First-principles data

Ga₂In₄As₃Sb₃ (space group P3m1, No. 156) / PBEsol / formation energy from the elements -0.09 eV per atom
LiNbS3 (space group R-3), -0.75% uniaxial strain along [1-100] / WC / calculated energy band gap 0.81 eV
RuSnBa₂O₆ (space group Fm-3m, No. 225) / PBEsol / N(E) within ~0.2 eV of EF 0.474 states/eV per atom / near-EF spin polarization -86.44 % / maximum local spin moment 1.472 μ_B
Al₂AsSb (space group R3m, No. 160) / HSE06@PBE / calculated energy band gap 1.10 eV